Computed values

Within GGA-PBEsol, the intermetallic CoCu2 (111) surface [Fm-3m, cubic] (6.3 Å slab) is found to have a mean distance to the nearest neighbour of 2.315 Å, a distance between the film's outermost nuclei of 3.842 Å and a shortest distance between two atoms of 2.299 Å.

Within GGA-PBEsol, a (100) film of rubidium copper trifluoride (~12 Å thick, outermost F replaced by Cl) is found to have a mean distance to the nearest neighbour of 2.127 Å, a height between the outermost atoms of 12.48 Å and a distance from a replaced site to the nearest atom of the rest of the film of 2.138 Å.

Within HSE, the (111) surface of rubidium rhenium chloride Rb2ReCl6 [Fm-3m, cubic] (5.7 Å slab) (remark: not the ground state) is found to have a mean distance to the nearest neighbour of 2.596 Å, a distance between the film's outermost nuclei of 2.729 Å and a shortest distance between two atoms of 2.364 Å.

the Ni6GeTe2 (100) surface [I4mm, tetragonal] (7.4 Å slab) was studied in GGA-PBEsol, where its mean distance to the nearest neighbour equals 2.404 Å, its distance between the film's outermost nuclei equals 6.880 Å and its shortest distance between two atoms equals 2.302 Å.

Within r²SCAN, the (010) surface of manganese iron boride MnFeB2 [Amm2, orthorhombic] (8.7 Å slab) is found to have a mean distance to the nearest neighbour of 1.951 Å, a distance between the film's outermost nuclei of 7.377 Å and a shortest distance between two atoms of 1.716 Å.

The (110) surface of PdCu4Zn5 [P4/mmm] (6.3 Å film) was studied in r²SCAN, where its mean distance to the nearest neighbour equals 2.512 Å and its shortest distance between two atoms equals 2.466 Å.

The (001) surface of tantalum niobium carbide Ta4NbC4 [I4/m, tetragonal] (8.9 Å slab) was studied in r²SCAN, where its mean distance to the nearest neighbour equals 2.134 Å, its distance between the film's outermost nuclei equals 6.900 Å and its shortest distance between two atoms equals 2.096 Å.

Within r²SCAN, the (11-20) surface of Ta2W [P-3m1] (9.1 Å film) is found to have a mean distance to the nearest neighbour of 2.696 Å, a distance between the film's outermost nuclei of 6.779 Å and a shortest distance between two atoms of 2.662 Å.

Within HSE, the (11-20) surface of sodium silver iodide Na4AgI5 [R-3m, rhombohedral] (6.7 Å slab) is found to have a mean distance to the nearest neighbour of 3.031 Å, a distance between the film's outermost nuclei of 4.672 Å and a shortest distance between two atoms of 2.789 Å.

Within HSE, the Mg3SeTe2 (010) surface [Cc, monoclinic] (6.7 Å slab) is found to have a mean distance to the nearest neighbour of 2.592 Å, a distance between the film's outermost nuclei of 4.961 Å and a shortest distance between two atoms of 2.502 Å.

the ordered Ba0.75Ca0.25 (110) surface [P4/mmm, tetragonal] (13.5 Å slab) was studied in r²SCAN, where its mean distance to the nearest neighbour equals 4.083 Å, its distance between the film's outermost nuclei equals 10.73 Å and its shortest distance between two atoms equals 3.990 Å.

Within GGA-PBEsol, the intermetallic CoPt3Ni3 (010) surface [Imm2, orthorhombic] (9.0 Å slab) is found to have a mean distance to the nearest neighbour of 2.482 Å, a distance between the film's outermost nuclei of 7.308 Å and a shortest distance between two atoms of 2.322 Å.

The (101) surface of HfPt2 [I4/mmm] (12.7 Å film) was studied in r²SCAN, where its mean distance to the nearest neighbour equals 2.728 Å, its distance between the film's outermost nuclei equals 11.55 Å and its shortest distance between two atoms equals 2.671 Å.

Within GGA-PBEsol, the (100) surface of plutonium platinum silicide PuPt2Si2 [P4/nmm, tetragonal] (8.4 Å slab) (remark: not the ground state) is found to have a mean distance to the nearest neighbour of 2.521 Å, a distance between the film's outermost nuclei of 6.557 Å and a shortest distance between two atoms of 2.351 Å.

Within r²SCAN, the (110) surface of Sc2HfIn3 [P4/mmm] (6.7 Å film) is found to have a mean distance to the nearest neighbour of 3.103 Å, a distance between the film's outermost nuclei of 4.665 Å and a shortest distance between two atoms of 3.062 Å.

Within GGA-PBEsol, a (100) film of potassium palladium sulfide K2PdS2 (~9 Å thick, outermost K replaced by Na) is found to have a mean distance to the nearest neighbour of 2.564 Å, a height between the outermost atoms of 7.592 Å and a distance from a replaced site to the nearest atom of the rest of the film of 2.942 Å.

Within r²SCAN, the BaAgAsTe3 (110) surface [P21/m, monoclinic] (3.9 Å slab) is found to have a mean distance to the nearest neighbour of 2.759 Å, a distance between the film's outermost nuclei of 4.645 Å and a shortest distance between two atoms of 2.527 Å.

The (110) surface of Mn4CoAl5 [P4/mmm] (3.9 Å film) was studied in r²SCAN, where its mean distance to the nearest neighbour equals 2.569 Å, its distance between the film's outermost nuclei equals 2.115 Å and its shortest distance between two atoms equals 2.379 Å.

the cementite-type Cr3C (010) surface (6.6 Å slab) was studied in r²SCAN (remark: doubtful), where its mean distance to the nearest neighbour equals 2.029 Å, its distance between the film's outermost nuclei equals 6.115 Å and its shortest distance between two atoms equals 1.958 Å.

Within GGA-PBEsol, the (110) surface of inverse Heusler Mn2CoGe [F-43m] (4.0 Å film) is found to have a mean distance to the nearest neighbour of 2.455 Å, a distance between the film's outermost nuclei of 2.820 Å and a shortest distance between two atoms of 2.422 Å.

Within r²SCAN, the (001) surface of ScTiP [P4/nmm] (14.1 Å film) is found to have a mean distance to the nearest neighbour of 2.636 Å, a distance between the film's outermost nuclei of 11.87 Å and a shortest distance between two atoms of 2.580 Å.

The (11-20) surface of SrCu2Sn [R-3m] (4.4 Å film) was studied in r²SCAN, where its mean distance to the nearest neighbour equals 2.658 Å, its distance between the film's outermost nuclei equals 2.530 Å and its shortest distance between two atoms equals 2.500 Å.

the SnZnGe2O6 (010) surface [C2/c, monoclinic] (10.2 Å slab) was studied in GGA-PBEsol, where its mean distance to the nearest neighbour equals 1.832 Å, its distance between the film's outermost nuclei equals 9.057 Å and its shortest distance between two atoms equals 1.712 Å.

Within r²SCAN, the (11-20) surface of Ti4AlSiN2 [P-6m2] (7.4 Å film) is found to have a mean distance to the nearest neighbour of 2.166 Å, a distance between the film's outermost nuclei of 5.903 Å and a shortest distance between two atoms of 1.925 Å.